## chd adsorbed on Mo(110) precovered with 1.1 PhMe per nm², 1.75 nm² cell, chd: 1,3-cyclohexadiene
rev-vdW-DF2 results
remark: this method missed its lab check on clean surfaces; the clean surface's cell may differ in width
change in adsorption energy from the clean surface (positive if weaker): 0.13 eV